{"formula": "Cl-transfer step from adsorbed SiCl4 to the Rh(111) surface, SiCl4* → SiCl3* + Cl*", "xc": "r2SCAN+rVV10//rev-vdW-DF2", "remark": "not checked against measurements; the slab's lower magnetic state isn't used", "Δ_rE for separately adsorbed species [eV]": -2.08}
{"formula": "the reaction Ta(NH)Br5* → Ta(HBr)NBr4* on N-terminated ε-TaN(10-11)", "xc": "optB88-vdW//rev-vdW-DF2", "remark": "this method puts whole depositions too far uphill", "Δ_rE for separately adsorbed species [eV]": 1.03}
{"formula": "H-transfer step from adsorbed CH3CCH to the Mo(111) surface, CH3CCH* → CH3CC* + H*", "xc": "optB88-vdW//rev-vdW-DF2", "remark": "not checked against measurements", "Δ_rE for separately adsorbed species [eV]": -0.35}
{"formula": "the reaction CH3OH* → CH2OH* + H* on Co(0001)", "xc": "rev-vdW-DF2", "remark": "not checked against measurements", "Δ_rE for separately adsorbed species [eV]": 0.03}